Computed values

1. ordered SiSe0.75S0.25 (space group Pmn21, #31): BSE on r²SCAN linear dichroism in S K-edge XAS 0.13 Mb, BSE core-exciton binding energy of the first S K-edge peak -1.4 eV
2. KNaSO4 (space group P3m1, #156): BSE on r²SCAN linear dichroism in S K-edge XAS 0.60 Mb, BSE core-exciton binding energy of the first S K-edge peak 2.1 eV
3. Tm2S3 (space group Pnma, #62): BSE on r²SCAN linear dichroism in S K-edge XAS 0.04 Mb, BSE core-exciton binding energy of the first S K-edge peak -3.5 eV
4. orthorhombic PdS2 (space group Pbca): BSE on r²SCAN linear dichroism in S K-edge XAS 0.18 Mb, BSE core-exciton binding energy of the first S K-edge peak 0.2 eV
5. Cu2ZnGeSe2S2 (space group C2, #5): BSE on r²SCAN linear dichroism in S K-edge XAS 0.29 Mb, BSE core-exciton binding energy of the first S K-edge peak 0.4 eV
6. PbCu2SiS4 (space group P3221): BSE on r²SCAN linear dichroism in S K-edge XAS 0.06 Mb, BSE core-exciton binding energy of the first S K-edge peak -0.6 eV
7. K5AgO2S (space group P4/mmm): BSE on r²SCAN linear dichroism in S K-edge XAS 0.17 Mb, BSE core-exciton binding energy of the first S K-edge peak -1.5 eV
8. Tl2P2S6 (space group Immm, #71): BSE on r²SCAN linear dichroism in S K-edge XAS 0.23 Mb, BSE core-exciton binding energy of the first S K-edge peak 0.1 eV
9. YIn3S6 (space group P21/m, #11): BSE on r²SCAN linear dichroism in S K-edge XAS 0.21 Mb, BSE core-exciton binding energy of the first S K-edge peak 0.1 eV
10. InSiS3 (space group P-31m, #162): BSE on r²SCAN linear dichroism in S K-edge XAS 0.07 Mb, BSE core-exciton binding energy of the first S K-edge peak 0.0 eV
11. Ga5As3S3 (space group Pmm2, #25): BSE on r²SCAN linear dichroism in S K-edge XAS 0.25 Mb, BSE core-exciton binding energy of the first S K-edge peak -0.3 eV
12. NaTlS3 (space group Cmc21, #36): BSE on r²SCAN linear dichroism in S K-edge XAS 0.60 Mb, BSE core-exciton binding energy of the first S K-edge peak 1.2 eV